First-principles data

Within DFT (r2SCAN), a (110) thin film of Ir$_2$CoGe$_4$ (~10 Å thick, indexed on the ordered crystal's axes) is found to have a density of states within about 0.2 eV of the Fermi energy of 0.582 states/eV per atom. The (110) surface of Mg2ZnN2 in I4/mmm (13.3 Å film) was studied in r2SCAN+D3(BJ)-ATM, where its ionization potential (IP) equals 4.45 eV. The (11-20) surface of LaAu2ZnGa2 in P-3m1 (6.6 Å film) was studied in DFT (r2SCAN), where its density of states within about 0.2 eV of the Fermi energy equals 0.663 states/eV per atom. Within DFT (r2SCAN), Sr$_2$YSbO$_6$ (11-20) in R-3 (8.8-Å-thick slab) is found to have a surface energy σ of 1.30 J/m2. Sr₂Sc₂CuAgTe₆ in Amm2, no. 38 was studied in DFT-PBEsol, where its E$_f$ equals -1.11 eV per atom. Within r2SCAN+D3(BJ), F substituting for O in CaZrO3 in R-3 (1 in 18) is found to have a theoretical widest gap in the density of states around E$_F$ of 4.760 eV and a theoretical HOMO-LUMO gap of 0.000 eV. Within WC, Zr$_2$Ti$_2$PdAu in I-4m2 (remark: doubtful: it includes the strain energy of another functional's geometry) is found to have an energy of mixing ΔE$_{mix}$ (reference states: Zr$_4$PdAu and Ti$_4$PdAu, both in space group P4/mmm) of 38.16 meV per atom. A neutral Ga monovacancy (site 6 of 6) in Ga$_6$AlAs$_6$Sb in R3m (periodic cell with 42 atoms) was studied in DFT (r2SCAN), where its theoretical HOMO-LUMO gap equals 0.000 eV.